r2SCAN+rVV10 gives CO adsorbed on AlN(10-10), with one F on each top Al and one H on each top N (coverage 1.08 per nm², intact) a shortest nonbonded C···H distance between adsorbate C and surface H of 2.54 Å and a largest change in C-O bond length on adsorption of -0.003 Å.